First-principles data

When Co3F12Mn (C2/c) is calculated with r2SCAN+U, the largest atomic moment is 3.24 μB, the magnetisation is 0.00 T and the lead of parallel spins over the best other order is -114 meV per magnetic atom. We ran r2SCAN+U on CrO6TeYb (P-42_1m) and found that its largest atomic moment is 2.43 μB and its magnetisation is 0.00 T. When FeO8ScSr4 (P4/mmm) is calculated with r2SCAN, the largest atomic moment is 2.86 μB, the magnetisation is 0.25 T, the size of the spin polarisation at Fermi level is 85 % and the lead of parallel spins over the best other order is 15 meV per magnetic atom. When Au2FeMn (Fm-3m) is calculated with r2SCAN+rVV10, the largest atomic moment is 4.16 μB, the magnetisation is 0.00 T, the size of the spin polarisation at Fermi level is 0.0 % and the lead of parallel spins over the best other order is -100 meV per magnetic atom. We ran r2SCAN+U on BaBi3Fe4O12 (Pm) and found that its largest atomic moment is 3.77 μB, its magnetisation is 0.00 T, its size of the spin polarisation at Fermi level is 0.0 % and its lead of parallel spins over the best other order is -60 meV per magnetic atom. We ran r2SCAN+U on tavorite LiFe(SO4)F (P-1) and found that its largest atomic moment is 3.45 μB, its magnetisation is 0.00 T and its lead of parallel spins over the best other order is -12 meV per magnetic atom. We ran r2SCAN+U on CdF4Fe (I4_1/a) and found that its largest atomic moment is 3.45 μB, its magnetisation is 0.00 T and its lead of parallel spins over the best other order is -2 meV per magnetic atom. We ran r2SCAN on NiO2Rb (Cmcm) (remark: the magnetic order is undecided) and found that its largest atomic moment is 0.64 μB, its magnetisation is 0.00 T, its size of the spin polarisation at Fermi level is 0.0 % and its lead of parallel spins over the best other order is -0.4 meV per magnetic atom.